Simulation summary

r²SCAN gives strontium hexafluorozirconate (P312, trigonal) (remark: without LO-TO splitting) a top zone-centre optical mode of 596 cm⁻¹.
GGA-PBEsol gives NbV2Mo intermetallic (C2, monoclinic) a calculated electronic band gap of 0.00 eV.
r2SCAN+D4 predicts that the potassium cadmium thorium sulfide K2CdThS4 (P2/m, monoclinic) has a ΔEf of -1.70 eV atom⁻¹.
r²SCAN gives Nb2Ti6CN (Fm-3m, cubic) a crystal density of 5.618 g cm⁻³, a mean nearest-neighbour distance of 2.260 Å, a unit-cell parameter a of 8.387 Å, an average distance d_avg from N to the 6 nearest atoms of 2.080 Å and an average distance d_avg from C to the 6 nearest atoms of 2.114 Å.
r²SCAN predicts that lead sesquioxide (P21/c, monoclinic) (under uniaxial strain of +2% in the [100] direction) has a lowest optical phonon frequency at Γ (imaginary shown as negative) of 39.20 cm⁻¹, an average high-frequency dielectric constant of 6.513 and a n∞ (orientational average) of 2.552.
r²SCAN predicts that CuAl7 intermetallic (Fm-3m, cubic) (at the lattice parameters of AgAl7) has an electron-phonon resistivity at 300 K of 7.7 micro-ohm cm.
GGA-PBEsol predicts that MgHfBi (P4/nmm) has a ΔEf of -0.29 eV atom⁻¹.
r²SCAN gives Hf2Co4AgAu (I4/mmm) a ΔEf of -0.08 eV atom⁻¹.
r²SCAN gives the sodium lithium tin chloride NaLiSn2Cl6 (R3, rhombohedral) an ε(0) of 8.0.
PBEsol+D3(BJ) gives MgBeCd4Se2Te4 (C2) an electron effective mass of 0.09 m_0.
HSE gives WCuAl2 (I4/mmm) a mean atomic volume of 14.3 Å3/atom.
r²SCAN gives the magnesium zinc sulfide MgZn2S3 (Cmc21, orthorhombic) a calculated electronic band gap of 3.11 eV.
r²SCAN gives chalcopyrite CuBS2 ((110)-plane biaxial strain: +1%) (remark: without LO-TO splitting) a top zone-centre optical mode of 648 cm⁻¹.
PET-OMAD-S+D3(BJ) (machine-learned potential) gives Al3NP2 (C222, orthorhombic) a mean atomic volume of 16.1 Å3/atom.
HISS gives ZnGe4O9 (C2, monoclinic) a calculated electronic band gap of 5.27 eV.
r²SCAN gives TiAlN2 (I41/amd) a near-Fermi-level density of states (DOS, window half-width ≈ 0.2 eV) of 0.271 states/eV per atom.